DFT results

Crystal & Space group & Functional & Remark & Formation energy [eV/atom] \\
\hline
SnZn$_2$O$_4$ & Imma & HSE06 & - & -1.44 \\
Al$_2$La$_2$Sr & Cmmm & vdW-DF-C09 & - & -0.22 \\
Ag$_2$Au$_7$Cu & C2 & BEEF-vdW & - & -0.03 \\
SnGaAg$_2$Ba & Imm2 & r2SCAN-L & doubtful: it includes the strain energy of another functional's geometry & -0.36 \\